Simulation summary

Crystal & Symmetry & Functional & Calculated least direct gap [eV] & Calculated band gap with spin-orbit coupling [eV] & Calculated least direct gap with spin-orbit coupling [eV] \\
\hline
PbCeAg$_{2}$Cl$_{8}$ & P2/m, monoclinic & HSE & 1.18 & 1.01 & 1.03 \\